DFT results

r²SCAN gives Al_Ga (site 1 of 3) in Ga4Pd3IrCa2 (C222, #21) (site fraction 1/12) a lattice constant a of 5.979 Å, a lattice constant b of 6.001 Å, a lattice constant c of 10.34 Å, a mean distance from the doped site to its 4 nearest neighbours of 2.516 Å and a change in volume per atom of -0.041 %.
mBEEF gives Cd_In in SnIn2Te (I-42d, #122) (site fraction 1/16) (remark: doubtful: it includes the strain energy of another functional's geometry) a substitution energy of 0.4 eV.
GGA-PBEsol gives a (010)-oriented HfFe2PbO6 surface (Pmn2_1, #31) (t_film = 11.1 Å) (remark: not the ground state; doubtful) a surface energy of 0.5 J/m².
PET-MAD-S 1.6 (machine-learned potential) predicts that a neutral Ag vacancy in CaAu10Ag2 (P-1) (26-atom cell, from the pure elements) has a defect formation energy of 0.6 eV.
r²SCAN predicts that TaNb3Mo4 (Pmmm) has a lattice constant a of 3.220 Å, a lattice constant b of 4.546 Å and a lattice constant c of 9.106 Å.
HSE06 predicts that a (110)-oriented PdPtCo2 surface (P4/mmm, #123) (t_film = 3.7 Å) (remark: doubtful: the cells may be in different spin or electronic states, so their differences needn't come from the stated change) has a density of states within about 0.2 eV of the Fermi level of 0.226 states/eV per atom, a spin polarisation near the Fermi level of -17.81 % and a largest spin moment on one atom of 2.561 μB.
GGA-PBEsol gives Cu_Ni in Ni4FeZr (F-43m, #216) (site fraction 1/16) a substitution energy of 0.4 eV.
r2SCAN+rVV10 predicts that the (11-20) surface of GaAl3N2P2 (P3m1) (7.0 Å film) has a surface energy of 0.7 J/m².